Task: estimate the PBE+U result for the (001) surface of CoF2 [P42/mnm] (6.4 Å film).
Answer: maximum atom-resolved spin moment 2.772 μB

Q: What does PET-MAD-S 1.6 (machine-learned potential) give for the rutile tin dioxide(001) surface (slab thickness = 6.5 Å)?
A: The surface energy γ is 1.98 J/m².